Al0.25Ga0.75N grown pseudomorphically on GaN(0001), Ga atom (bonded to 4 N at 1.89 to 2.33 Å and 1 H at 1.94 Å; bonded to the added H; 1.7 Å into the Al0.25Ga0.75N from the interface at the N face (000-1) of GaN) at interstitial H (charge +1; 0.2 Å into the GaN from the interface at the N face (000-1) of GaN) in a stack by DFT-HSE06 (remark: one small model of the interface; the alloy is an ordered stand-in) -> IAO atomic charge of gallium in the electronic ground state 0.85 e
SiO2 on polar GaN surfaces, Ga atom (bonded to 4 N at 1.95 Å; 5.9 Å into the GaN from the interface at the Ga face (0001) of GaN) in a stack by DFT-HSE06 (remark: one small model of the interface) -> IAO atomic charge of gallium in the electronic ground state 0.86 e
Si3N4 on GaN(1-100), Ga atom (bonded to 4 N at 1.94 to 1.96 Å; 6.3 Å into the GaN from the interface) in a stack by DFT-HSE06 (remark: one small model of the interface) -> IAO atomic charge of gallium in the electronic ground state 0.85 e
Al2O3/Al0.25Ga0.75N(0001) interface, Ga atom (bonded to 3 N at 1.97 to 2.01 Å; 1.9 Å from the defect's centre; 5.9 Å into the Al0.25Ga0.75N from the interface at the Ga face (0001) of Al0.25Ga0.75N) at an N vacancy (charge 0; spin moment 1 μB; 6.1 Å into the Al0.25Ga0.75N from the interface at the N face (000-1) of Al0.25Ga0.75N) in a stack by DFT-HSE06 (remark: one small model of the interface; the glass has partly ordered) -> IAO atomic charge of gallium in the electronic ground state 0.54 e